First-principles data

We ran r2SCAN shifted to the HSE06 gap+SOC on monoclinic sodium lanthanum yttrium telluride Na3LaY2Te6 [C2/m] and found that its calculated optical absorption onset relative to E_g is 0.95 eV, its photon energy hν at the 10 per micron onset of direct absorption is 2.73 eV, its α_dir(589 nm) is 0.00 per μm and its ideal solar cell efficiency η (thickness L = 0.5 μm, direct absorption) is 6.7 %.
We ran r2SCAN shifted to the HSE06 gap on MnTh2N4 [I4/mmm] and found that its calculated optical absorption onset relative to E_g is 0.38 eV, its photon energy hν at the 10 per micron onset of direct absorption is 1.34 eV, its α_dir(589 nm) is 21 per μm and its ideal solar cell efficiency η (thickness L = 0.5 μm, direct absorption) is 13.2 %.
When monoclinic C12H14BiBr5N2 [P21] is calculated with r2SCAN+rVV10 shifted to the HSE06 gap, the calculated optical absorption onset relative to E_g is 0.25 eV, the photon energy hν at the 10 per micron onset of direct absorption is 2.58 eV, the α_dir(589 nm) is 0.00 per μm and the ideal solar cell efficiency η (thickness L = 0.5 μm, direct absorption) is 12.2 %.
We ran r2SCAN+U shifted to the HSE06 gap on trigonal sodium cerium bromide NaCe2Br6 [P-31m] and found that its calculated optical absorption onset relative to E_g is 0.12 eV, its photon energy hν at the 10 per micron onset of direct absorption is 0.81 eV, its α_dir(589 nm) is 2.2 per μm and its ideal solar cell efficiency η (thickness L = 0.5 μm, direct absorption) is 14.5 %.
When tetragonal platinum chromium tin oxide PtCrSnO6 [P42nm] is calculated with r2SCAN shifted to the HSE06 gap, the calculated optical absorption onset relative to E_g is 0.06 eV, the photon energy hν at the 10 per micron onset of direct absorption is 1.65 eV, the α_dir(589 nm) is 44 per μm and the ideal solar cell efficiency η (thickness L = 0.5 μm, direct absorption) is 28.8 %.
When orthorhombic Fe3OF5 [Cmmm] is calculated with r2SCAN+U shifted to the HSE06 gap, the calculated optical absorption onset relative to E_g is 0.01 eV, the photon energy hν at the 10 per micron onset of direct absorption is 2.90 eV, the α_dir(589 nm) is 0.10 per μm and the ideal solar cell efficiency η (thickness L = 0.5 μm, direct absorption) is 11.8 %.
We ran r2SCAN shifted to the HSE06 gap on hexagonal Ba3IrC3N3 [P63/m] and found that its calculated optical absorption onset relative to E_g is 1.00 eV, its photon energy hν at the 10 per micron onset of direct absorption is 2.42 eV, its α_dir(589 nm) is 0.80 per μm and its ideal solar cell efficiency η (thickness L = 0.5 μm, direct absorption) is 9.6 %.
When rhombohedral vanadium disulfide [R3m] is calculated with r2SCAN+rVV10 shifted to the HSE06 gap, the calculated optical absorption onset relative to E_g is 0.25 eV, the photon energy hν at the 10 per micron onset of direct absorption is 1.45 eV, the α_dir(589 nm) is 25 per μm and the ideal solar cell efficiency η (thickness L = 0.5 μm, direct absorption) is 19.0 %.